- ZnCo2Ti2 in P4/mbm: r2SCAN mean Bader basin volume (Ti) 9.9 Å³, mean Bader basin volume (Co) 16.0 Å³, mean Bader basin volume (Zn) 15.6 Å³
- Pt2PdSe4 in Fd-3m: r2SCAN wavelength (dip in reflectance) 400 nm, reflectance (dip in reflectance) 35 %